{"formula": "low-density amorphous InGaZnO4 (5.24 g/cm³)", "case": "O atom (bonded to 1 In and 2 Ga; to 2 In and 2 Ga without the defect; 2.86 Å from the defect) at an O vacancy holding two H (charge 0; as two H on metals; the missing O was bonded to 2 In and 2 Zn; nearest metals Zn at 2.1 Å, In at 2.2 Å, Zn at 2.6 Å, In at 3.2 Å and Ga at 3.4 Å)", "xc": "LAK on r2SCAN geometries", "remark": "such values missed their lab check; a learned potential made the glass; includes a lasting rearrangement of the glass; the sign means little, as η is near 1", "NQCC C_Q for ¹⁷O [MHz]": -2.56}